TiPdCa₂O₆ in C2/m, no. 12 was studied in DFT-r2SCAN, where its electronic part of the relative permittivity (εel) equals 6.48, its lowest zone-center optical phonon frequency equals -191 cm⁻¹ and its highest phonon frequency at Γ with the non-analytical term correction equals 743 cm⁻¹.

Within DFT-r2SCAN, Sr₃O₅ in I4/mmm, no. 139 is found to have an electronic part of the relative permittivity (εel) of 3.28, a lowest zone-center optical phonon frequency of -93 cm⁻¹ and a highest phonon frequency at Γ with the non-analytical term correction of 959 cm⁻¹.